Simulation summary

We ran N12 on the (010) surface of La3Ni2Si3 (Cmcm) (10.9 Å film) (remark: doubtful: it includes the strain energy of another functional's geometry) and found that its surface energy σ is 1.00 J/m^2.

When an ultrathin sheet of Dy1 I1 S1 (No. 59) (1-layer-thick film) is calculated with rVV10 (remark: not the ground state), the vacuum work function is 6.15 eV.

When the (001) surface of Zr4NbC4 (I4/m) (7.0 Å film) is calculated with PBEsol, the D(E) averaged from about 0.2 eV below to about 0.2 eV above E_F is 0.402 states/eV per atom.

We ran MACE-MPA-0 (machine-learned potential) on the Cu2 Ge1(001) surface (No. 129) (d_slab = 11.9 Å) and found that its surface energy σ is 0.69 J/m^2.

We ran LDA on the (010) surface of Sn5Se6 (C2/m) (12.3 Å film) and found that its vacuum work function is 4.65 eV.

We ran SOGGA on the Heusler TiPd2Al(110) surface (d_slab = 6.6 Å) (remark: doubtful: it includes the strain energy of another functional's geometry) and found that its surface energy σ is 1.76 J/m^2.

We ran PBEsol on Sn_In (site 1 of 4) in Al1 Ga1 In4 Sb6 (No. 5) (12.5% Sn doping) and found that its D(E) averaged from about 0.4 eV below to about 0.4 eV above E_F is 0.419 states/eV per atom.

We ran r2SCAN on Fe substituting for Cu in SrCu2B2O6 (I4/mcm) (1 in 8) (remark: not the ground state) and found that its cell length a is 9.011 Å, its c-axis lattice parameter is 6.676 Å, its average distance from the dopant site to its 4 nearest neighbors is 1.898 Å and its change in cell volume per atom is 0.279 %.

When neutral v_C (site 2 of 2) in C7 Ge1 Si8 (No. 216) (supercell of 64 atoms) is calculated with HSE06, the computed electronic gap between occupied and empty levels is 0.000 eV.

We ran HSE06 on Br_Te (site 1 of 3) in Mo1 Se1 Te3 W1 (No. 25) (1 of 12 replaced) (remark: doubtful: it includes the strain energy of another functional's geometry) and found that its substitutional energy is 1.00 eV.

When C1 La3 Sb1 (No. 194) is calculated with PBEsol, the lowest zone-centre optic mode frequency (negative when imaginary) is 62.44 cm^-1.

When Ca3Ni4Sn4 (I-43m) is calculated with r2SCAN+rVV10, the D(E) averaged from about 0.4 eV below to about 0.4 eV above E_F is 0.583 states/eV per atom.